- GaF3(01-12) at its sixfold site, reaction Ga* + 3 F* + 2 C2H6(g) → Ga vacancy + GaF(C2H5)2(g) + 2 HF(g) at a top Ga atom (originally bonded to 6 F), 2.01 nm² cell: RPBE//r2SCAN+rVV10 (remark: r2SCAN+rVV10 missed its lab check on which materials etch) overall ΔE per removed atom 3.75 eV
- LaCl$_3$(10-10), reaction La* + 3 Cl* + dmpe(g) → La vacancy + LaCl3(dmpe)(g) (dmpe = 1,2-bis(dimethylphosphino)ethane) at a top La atom (originally bonded to 8 Cl), simulation cell with a 1.96 nm² cross-section parallel to the surface: r2SCAN+rVV10 (remark: not checked against measurements) overall ΔE per removed atom 2.96 eV
- bulk AlF3 in R-3c, etch reaction AlF3(s) + 3 Htfac(g) → Al(tfac)3(g) + 3 HF(g) (tfac = trifluoroacetylacetonate): rev-vdW-DF2//r2SCAN+rVV10 (remark: only r2SCAN+rVV10 has a lab check's verdict) overall ΔE per removed atom 1.81 eV
- crystalline MnCl$_2$ in R-3m, etch reaction MnCl2(s) + 2 iPrOH(g) → Mn(OiPr)2(g) + 2 HCl(g): r2SCAN+rVV10 overall ΔE per removed atom 3.99 eV
- fluorine-terminated m-ZrO$_2$(-111) with a F surface density of 18.0 nm⁻², reaction Zr* + 4 F* + 4 CH4(g) → Zr vacancy + Zr(CH3)4(g) + 4 HF(g) at a top Zr atom (originally bonded to 6 F; already out on the surface, 6.4 Å from its lattice site), reconstructed surface, 1.33 nm² cell: rev-vdW-DF2//r2SCAN+rVV10 (remark: r2SCAN+rVV10 missed its lab check on which materials etch; the surface has many rebuilt forms, and lower ones may exist; the surface is metastable, as it has a lower form) overall ΔE per removed atom 11.83 eV
- β-ZrF4(100) with one added ZrF4 unit, reaction Zr* + 4 F* + HBr(g) → ZrF3Br(g) + HF(g) at the added Zr atom (originally bonded to 6 F), 1.54 nm² cell: r2SCAN+rVV10 (remark: this method missed its lab check on which materials etch) overall ΔE per removed atom 2.21 eV
- crystalline CaO in Fm-3m, etch reaction CaO(s) + 2 HCOOH(g) → Ca(HCOO)2(g) + H2O(g): r2SCAN+rVV10 overall ΔE per removed atom 0.59 eV
- fluorinated α-Al2O3(0001), with 10.2 F per nm², reaction Al* + 3 F* + CH3SH(g) → Al vacancy + AlF2(SCH3)(g) + HF(g) at a top Al atom (originally bonded to 3 F and 3 O), in a rebuilt form of the surface, 1.37 nm² cell: r2SCAN+rVV10 (remark: this method missed its lab check on which materials etch; the surface has many rebuilt forms, and lower ones may exist) overall ΔE per removed atom 5.52 eV
- Ni(111) + adatom, reaction Ni* + CO(g) → Ni(CO)(g) at the added Ni atom (originally bonded to 3 Ni), simulation cell with a 1.30 nm² cross-section parallel to the surface: RPBE//r2SCAN+rVV10 (remark: not checked against measurements) overall ΔE per removed atom 0.80 eV
- sixfold-coordinated site on ScF$_3$(100), reaction Sc* + 3 F* + 3 Si(CH3)3(OCH3)(g) → Sc vacancy + Sc(OCH3)3(g) + 3 SiF(CH3)3(g) at a top Sc atom (originally bonded to 6 F), simulation cell with a 1.62 nm² cross-section parallel to the surface: r2SCAN+rVV10 (remark: this method missed its lab check on which materials etch; includes a rearrangement of the surface; the vacancy's form may be peculiar to r2SCAN+rVV10) overall ΔE per removed atom 4.55 eV
- YF$_3$(010), reaction Y* + 3 F* + 2 HI(g) → Y vacancy + YFI2(g) + 2 HF(g) at a top Y atom (originally bonded to 8 F), simulation cell with a 1.66 nm² cross-section parallel to the surface: ωB97M-V//r2SCAN+rVV10 (remark: r2SCAN+rVV10 missed its lab check on which materials etch) overall ΔE per removed atom 6.78 eV
- InF3(01-12), reaction In* + 3 F* + 2 iPrOH(g) → In vacancy + InF(OiPr)2(g) + 2 HF(g) at a top In atom (originally bonded to 6 F), 1.17 nm² cell: HSE06-D3(BJ)//r2SCAN+rVV10 (remark: r2SCAN+rVV10 missed its lab check on which materials etch) overall ΔE per removed atom 5.28 eV
- MgF2(110), reaction Mg* + 2 F* + 2 C2H6(g) → Mg vacancy + Mg(C2H5)2(g) + 2 HF(g) at a top Mg atom (originally bonded to 5 F), 1.58 nm² cell: HSE06-D3(BJ)//r2SCAN+rVV10 (remark: r2SCAN+rVV10 missed its lab check on which materials etch) overall ΔE per removed atom 10.30 eV
- LaF$_3$(0001), reaction La* + 3 F* + 3 Htfac(g) → La vacancy + La(tfac)3(g) + 3 HF(g) (tfac = trifluoroacetylacetonate) at a top La atom (originally bonded to 9 F), simulation cell with a 1.33 nm² cross-section parallel to the surface: rev-vdW-DF2//r2SCAN+rVV10 (remark: r2SCAN+rVV10 missed its lab check on which materials etch) overall ΔE per removed atom 4.68 eV
- (100) surface of β-ZrF$_4$, reaction Zr* + 4 F* + 2 H2O(g) → Zr vacancy + ZrF2(OH)2(g) + 2 HF(g) at a top Zr atom (originally bonded to 6 F), simulation cell with a 1.54 nm² cross-section parallel to the surface: rev-vdW-DF2//r2SCAN+rVV10 (remark: r2SCAN+rVV10 missed its lab check on which materials etch) overall ΔE per removed atom 3.62 eV
- ZnF$_2$(110), reaction Zn* + 2 F* + Hacnac(g) → Zn vacancy + ZnF(acnac)(g) + HF(g) (acnac = 4-iminopent-2-en-2-olate) at a top Zn atom (originally bonded to 5 F), simulation cell with a 1.65 nm² cross-section parallel to the surface: r2SCAN+rVV10 (remark: this method missed its lab check on which materials etch) overall ΔE per removed atom 3.42 eV
- surface-fluorinated wurtzite ZnO(10-10), θ(F) = 11.9 nm⁻², reaction Zn* + 2 F* + 2 Hacnac(g) → Zn vacancy + Zn(acnac)2(g) + 2 HF(g) (acnac = 4-iminopent-2-en-2-olate) at a top Zn atom (originally bonded to 4 F and 1 O), simulation cell with a 1.34 nm² cross-section parallel to the surface: HSE06-D3(BJ)//r2SCAN+rVV10 (remark: r2SCAN+rVV10 missed its lab check on which materials etch; the surface is metastable, as it has a lower form) overall ΔE per removed atom 1.63 eV
- crystalline CaF$_2$ in Fm-3m, etch reaction CaF2(s) + CH3OH(g) → CaF(OCH3)(g) + HF(g): r2SCAN+rVV10 overall ΔE per removed atom 5.28 eV
- CdF$_2$(111), reaction Cd* + 2 F* + Ga(NMe2)3(g) → Cd vacancy + CdF(NMe2)(g) + GaF(NMe2)2(g) at a top Cd atom (originally bonded to 7 F), simulation cell with a 1.50 nm² cross-section parallel to the surface: RPBE//r2SCAN+rVV10 (remark: r2SCAN+rVV10 missed its lab check on which materials etch) overall ΔE per removed atom 2.14 eV
- crystalline SnF$_4$ in I4/mmm, etch reaction SnF4(s) + 2 Hacnac(g) → SnF2(acnac)2(g) + 2 HF(g) (acnac = 4-iminopent-2-en-2-olate): HSE06-D3(BJ)//r2SCAN+rVV10 (remark: only r2SCAN+rVV10 has a lab check's verdict) overall ΔE per removed atom 0.69 eV
- bulk CuCl2 in C2/m, etch reaction CuCl2(s) + 2 CH3SH(g) → Cu(SCH3)2(g) + 2 HCl(g): HSE06-D3(BJ)//r2SCAN+rVV10 (remark: only r2SCAN+rVV10 has a lab check's verdict) overall ΔE per removed atom 2.24 eV
- fluorinated rutile SnO$_2$(110) (9.3 F/nm²), reaction Sn* + 4 F* + 2 N2H4(g) → Sn vacancy + SnF4(N2H4)2(g) at a top Sn atom (originally bonded to 5 O and 1 F), simulation cell with a 1.29 nm² cross-section parallel to the surface: ωB97M-V//r2SCAN+rVV10 (remark: not checked against measurements; sensitive to the slab's thickness) overall ΔE per removed atom 3.33 eV
- fluorinated bixbyite Y2O3(111), with 3.1 F per nm², reaction Y* + 3 F* + 2 PMe3(g) → Y vacancy + YF3(PMe3)2(g) at a top Y atom (originally bonded to 3 O and 3 F), 1.94 nm² cell: RPBE//r2SCAN+rVV10 (remark: not checked against measurements) overall ΔE per removed atom 4.66 eV
- crystalline GeO$_2$ in P42/mnm, etch reaction GeO2(s) + 4 Hacac(g) → Ge(acac)4(g) + 2 H2O(g): ωB97M-V//r2SCAN+rVV10 (remark: only r2SCAN+rVV10 has a lab check's verdict) overall ΔE per removed atom 1.12 eV
- BaF2(111), reaction Ba* + 2 F* + H(Me2amd)(g) → Ba vacancy + BaF(Me2amd)(g) + HF(g) (Me2amd = N,N'-dimethylacetamidinate) at a top Ba atom (originally bonded to 7 F), 1.48 nm² cell: HSE06-D3(BJ)//r2SCAN+rVV10 (remark: r2SCAN+rVV10 missed its lab check on which materials etch) overall ΔE per removed atom 6.44 eV
- bulk Sc2O3 in Ia-3, etch reaction 1/2 Sc2O3(s) + 3 CF3COOH(g) → Sc(CF3COO)3(g) + 1.5 H2O(g): HSE06-D3(BJ)//r2SCAN+rVV10 (remark: only r2SCAN+rVV10 has a lab check's verdict) overall ΔE per removed atom 1.01 eV
- bare MgO(100), reaction Mg* + 2 HCl(g) + 2 THF(g) → Mg vacancy holding 2 H + MgCl2(THF)2(g) at a top Mg atom (originally bonded to 5 O), 1.41 nm² cell: r2SCAN+rVV10 (remark: not checked against measurements) overall ΔE per removed atom -1.44 eV
- LiF(100), reaction Li* + F* + DME(g) → Li vacancy + LiF(DME)(g) (DME = 1,2-dimethoxyethane) at a top Li atom (originally bonded to 5 F), simulation cell with a 1.18 nm² cross-section parallel to the surface: rev-vdW-DF2//r2SCAN+rVV10 (remark: not checked against measurements) overall ΔE per removed atom 2.67 eV